DFT results

optB86b-vdW+SOC predicts that Mn2FeOsSi8 in I4/mmm (remark: doubtful: it includes the strain energy of another functional's geometry) has a mixing energy relative to MnFeSi4 and MnOsSi4 in the P4/mmm structure of 7.589 meV per atom.